Calculated properties

HSE06 on r2SCAN geometries gives an In atom (bonded to 5 O; 3.64 Å from the defect) at interstitial H (charge -1; as a hydroxyl; nearest metals Ga at 2.4 Å, In at 2.5 Å, In at 2.6 Å, In at 2.6 Å and In at 2.9 Å) in amorphous In-Ga oxide (In:Ga = 2:1) (remark: such values missed their lab check, which had only other elements; a learned potential made the glass; it may ionize in a larger cell; metals trap two of the electrons, and in HSE06 such forms are almost never as stable as charge +1) a quadrupole coupling C_Q of ¹¹⁵In of 240 MHz.